{"formula": "InGaZnO4 (amorphous, quench rate = 270 K/ps)", "case": "O atom (neighbours Zn at 2.01 Å (which has 4 O), Zn at 2.06 Å (4 O), In at 2.21 Å (5 O), In at 2.22 Å (5 O)), quenched sample no. 8, free of defects", "xc": "r²SCAN ΔSCF", "remark": "not checked against measurements; a learned potential made the glass", "O 1s core-level binding energy shift relative to the O average in the defect-free film [eV]": 0.31}